| Crystal | Symmetry | Case | Functional | Remark | Result |
|---|---|---|---|---|---|
| TiN(111), with a full layer of F in the places of the next N | - | surface N atom (bonded to 6 Ti; 2.3 Å below the surface's top heavy atom; one of 12 alike) | r2SCAN on r2SCAN+rVV10 geometries | an idealized termination | Bader charge of N (ground state) -1.85 e; Bader charge of N (with the core hole, counting its charge) -1.54 e |
| wurtzite-phase GaN (0001) layer between two grounded Ta-terminated TaN (111) contacts | - | 8 cation planes thick, rock-salt TaN strained to fit the film, single domain | LDA on r2SCAN+rVV10 geometries | the same calculation in HSE06 missed its lab check; an interface reacted; a band edge is near the Fermi level in r2SCAN+rVV10, so carriers may spill into the film; in GaN, electron barriers came out too high and hole barriers too low | electron barrier (interface that the polarization points away from) 0.40 eV; electron barrier (interface that the polarization points toward) -0.08 eV; hole barrier (interface that the polarization points away from) 1.59 eV; hole barrier (interface that the polarization points toward) 2.07 eV |
| gas-phase reaction CoCp(CO) + Si(OH)(OSiH3)3 → CoH(OSi(OSiH3)3)Cp(CO) | - | second reactant: a molecular model of a lone silanol; surface modeled: silica | r2SCAN-D4//ωB97X-D3(BJ) | not checked against measurements | activation enthalpy at 298 K (from separated reactants, singlet path) 27.2 kJ/mol |
| aqueous species NbO(OH)₂(H₂O)₃⁺ | - | distorted octahedral, singlet | B3LYP-D4/C-PCM with no outer waters | - | highest harmonic wavenumber 3826 cm-1 |
| silicon (100) surface, 2×1 dimer reconstruction, with one hydrogen atom on each dimer atom | - | reaction PCl3 → PCl2* + Cl* (opening one of the surface's Si-Si bonds), 1.18 nm² cell | r2SCAN+rVV10 | not checked against measurements | reaction energy (from the separated reactants to the adsorbed products, with the surface annealed) -0.92 eV |
| electron-induced dipolar dissociation (DD) of an isolated CaI molecule into Ca⁺ and I⁻ | - | - | CCSD(T)//ωB97X-D3(BJ) | not checked against measurements | thermochemical threshold energy at 0 K 5.84 eV |
| CH₃CH₂CH₂CH₃(ads) on RhAl(110) with Al/Rh termination | - | - | rev-vdW-DF2 | this method missed its lab check | adsorption energy (negative if bound) -0.49 eV; formation energy (against CH4(g) and H2(g)) 1.46 eV |
| Ta | #229 | in biaxial tension in (100), equal strains in the plane, free along its normal | RPBE | - | mean in-plane true stress (at 15% biaxial strain) 21.6 GPa; mean in-plane true stress (at 15.5% biaxial strain) 21.2 GPa; mean in-plane true stress (at 16% biaxial strain) 18.0 GPa |
| gas-phase dissociative attachment (e + FeO(OH)₂ → OH + FeO(OH)⁻) | - | - | ωB97M-V//ωB97X-D3(BJ) | not checked against measurements; unsure, as CCSD(T) disagrees; the double hybrid and the other functionals disagree | thermochemical threshold energy at 0 K 0.58 eV |
| W_Ti at the (113) twin boundary in C54 TiSi₂ | - | substituting for Ti 0.5 Å from the boundary plane, one solute atom per 0.72 nm², with a the shortest axis and c the longest | r²SCAN | not checked against measurements | segregation energy from a substitutional site in bulk TiSi2 (negative if bound) 0.41 eV |
| Mg2Ru5B4 | Pbam | r2SCAN structure, axes c < a < b | HSE06 + Boltzmann transport with a constant relaxation time | the same calculation in r2SCAN missed its lab check on Hall coefficients for a constant mean free path; a component's sign depends on the scattering that is assumed; so anisotropic that a polycrystal's value can lie far from the mean | ordinary weak-field Hall coefficient at 295 K (negative if electron-like) (field along a) 4.19 ×10⁻¹⁰ m³/C; ordinary weak-field Hall coefficient at 295 K (negative if electron-like) (field along b) 5.12 ×10⁻¹⁰ m³/C; ordinary weak-field Hall coefficient at 295 K (negative if electron-like) (field along c) -0.342 ×10⁻¹⁰ m³/C; ordinary weak-field Hall coefficient at 295 K (negative if electron-like) (averaged over directions) 2.99 ×10⁻¹⁰ m³/C |
| CH₃I adsorbed on Si-terminated PtSi(011) (axes b < a < c) | - | - | rev-vdW-DF2 | this method missed its lab check | adsorption energy (negative if bound) -0.54 eV; formation energy (against CH4(g), HI(g) and H2(g)) 0.12 eV |